crystal & space group & theory & result \\
\hline
Bi₄HfScCa₂ & P2/m & r2SCAN+rVV10 & per-atom electron population of the occupied Sc(3d) states 1.7; occupied Sc 3d band centre relative to E_F -1.45 eV; per-atom electron population of the occupied Hf(5d) states 2.7; per-atom electron population of the occupied Bi(6s) states 1.7; occupied Bi 6s band centre relative to E_F -10.42 eV; per-atom electron population of the occupied Bi(6p) states 4.2 \\
Pd₃Mg₂Sc₃ & Immm & r²SCAN & per-atom electron population of the occupied Sc(3d) states 1.8; occupied Sc 3d band centre relative to E_F -2.24 eV; per-atom electron population of the occupied Pd(4d) states 9.3; occupied Pd 4d band centre relative to E_F -3.66 eV \\
MnCdK₂Br₆ & P2₁/c & r2SCAN+U+rVV10 & per-atom electron population of the occupied K(3p) states 6.0; VBM-referenced center of mass of the occupied K 3p partial DOS -12.13 eV; per-atom electron population of the occupied Cd(4d) states 10; VBM-referenced center of mass of the occupied Cd 4d partial DOS -7.58 eV; per-atom electron population of the occupied Mn(3d) states 5.2; VBM-referenced center of mass of the occupied Mn 3d partial DOS -3.25 eV \\
Al₃Co₄Mn & Pmmm & r²SCAN & per-atom electron population of the occupied Mn(3d) states 5.7; occupied Mn 3d band centre relative to E_F -2.38 eV; per-atom electron population of the occupied Co(3d) states 8.0; occupied Co 3d band centre relative to E_F -1.84 eV; per-atom electron population of the occupied Al(3p) states 2.4; occupied Al 3p band centre relative to E_F -4.08 eV \\
Pu₂SrRbI₈ & P2/m & r2SCAN+U & per-atom electron population of the occupied Rb(4p) states 6.0; occupied Rb 4p band centre relative to E_F -11.89 eV; per-atom electron population of the occupied Pu(6d) states 1.6; per-atom electron population of the occupied Pu(5f) states 5.6; occupied Pu 5f band centre relative to E_F -1.39 eV; per-atom electron population of the occupied I(5p) states 5.4 \\
LaPd2ZnGa & I-4m2 & r²SCAN & per-atom electron population of the occupied Zn(3d) states 10; occupied Zn 3d band centre relative to E_F -7.43 eV; per-atom electron population of the occupied Ga(4s) states 1.3; occupied Ga 4s band centre relative to E_F -6.59 eV; per-atom electron population of the occupied Ga(4p) states 2.3; occupied Ga 4p band centre relative to E_F -2.97 eV \\
Sn₃Pt₁₂Nb & P4/mmm & r²SCAN & per-atom electron population of the occupied Sn(5p) states 2.5; occupied Sn 5p band centre relative to E_F -5.66 eV \\
AgTlPo & Pnma & r2SCAN+rVV10 & per-atom electron population of the occupied Ag(4d) states 9.8; VBM-referenced center of mass of the occupied Ag 4d partial DOS -4.35 eV; per-atom electron population of the occupied Tl(6s) states 1.9; VBM-referenced center of mass of the occupied Tl 6s partial DOS -5.44 eV; per-atom electron population of the occupied Tl(6p) states 1.2; VBM-referenced center of mass of the occupied Tl 6p partial DOS -3.53 eV \\
Ag7BiF12 & R-3 & r²SCAN & per-atom electron population of the occupied Ag(4d) states 9.7; occupied Ag 4d band centre relative to E_F -1.81 eV; per-atom electron population of the occupied Bi(6s) states 1.8; occupied Bi 6s band centre relative to E_F -8.46 eV; per-atom electron population of the occupied Bi(6p) states 1.0; occupied Bi 6p band centre relative to E_F -5.24 eV \\
Mg7InSn2 & I4/mmm & r²SCAN & per-atom electron population of the occupied In(5s) states 1.6; occupied In 5s band centre relative to E_F -6.12 eV; per-atom electron population of the occupied In(5p) states 4.0; occupied In 5p band centre relative to E_F -2.56 eV; per-atom electron population of the occupied Sn(5s) states 1.7; occupied Sn 5s band centre relative to E_F -8.14 eV \\
ZnCo₂Ge₂ & Pmma & r²SCAN & per-atom electron population of the occupied Co(3d) states 8.0; occupied Co 3d band centre relative to E_F -2.13 eV; per-atom electron population of the occupied Zn(3d) states 9.9; occupied Zn 3d band centre relative to E_F -8.11 eV; per-atom electron population of the occupied Ge(4s) states 1.5; occupied Ge 4s band centre relative to E_F -9.49 eV \\
C₁₃H₁₃Cl₂NO & P2₁ & r2SCAN+rVV10 & per-atom electron population of the occupied N(2p) states 3.2; VBM-referenced center of mass of the occupied N 2p partial DOS -4.41 eV; per-atom electron population of the occupied Cl(3p) states 5.1; VBM-referenced center of mass of the occupied Cl 3p partial DOS -3.34 eV \\
V6Cr5Ru & Immm & r²SCAN & per-atom electron population of the occupied V(3d) states 3.9; occupied V 3d band centre relative to E_F -1.70 eV; per-atom electron population of the occupied Cr(3d) states 5.2; occupied Cr 3d band centre relative to E_F -1.65 eV; per-atom electron population of the occupied Ru(4d) states 7.3; occupied Ru 4d band centre relative to E_F -3.16 eV \\
TaTl₂RbSe₄ & I4̄2m & r2SCAN+rVV10 & per-atom electron population of the occupied Se(4p) states 4.6; VBM-referenced center of mass of the occupied Se 4p partial DOS -1.59 eV \\
Au₂SbTe & R3m & r²SCAN & per-atom electron population of the occupied Te(5s) states 1.9; occupied Te 5s band centre relative to E_F -11.56 eV; per-atom electron population of the occupied Te(5p) states 4.3; occupied Te 5p band centre relative to E_F -3.28 eV \\
Sn₂Ag₄Mg₃ & C2/m & r²SCAN & per-atom electron population of the occupied Ag(4d) states 9.8; occupied Ag 4d band centre relative to E_F -5.39 eV; per-atom electron population of the occupied Sn(5s) states 1.7; occupied Sn 5s band centre relative to E_F -7.66 eV; per-atom electron population of the occupied Sn(5p) states 3.7; occupied Sn 5p band centre relative to E_F -2.98 eV \\